## BaSrCaMgCd$_2$Sb$_2$As$_2$ [Cm], (2+2) SL
HSE06 results
mean nearest-neighbour (NN) distance of barium for a coordination number of 11: 3.670 Å
mean nearest-neighbour (NN) distance of strontium for a coordination number of 11: 3.620 Å